{"formula": "Au1 In5 Sc1", "sg": "P4/mmm", "case": "Sc(In)^{×} (12-fold site), 28-site supercell, all Δμ = 0 relative to the elemental phases", "xc": "PBEsol", "defect formation energy [eV]": -1.2}
{"formula": "uranyl fluoride", "case": "Se(F) in a sheet, 1/14 substitution", "xc": "LDA+U+SOC", "remark": "doubtful: the result may have an error that comes from the set-up or the analysis", "ionization potential [eV]": 7.9}
{"formula": "La2Y2Hf3", "sg": "Amm2", "xc": "PBEsol", "heat of formation [eV/atom]": 0.1}
{"formula": "S1 Se1 W1", "sg": "P-6m2", "xc": "r²SCAN+D3(BJ)", "orientationally averaged effective hole mass (harmonic average) [m_0]": 0.710}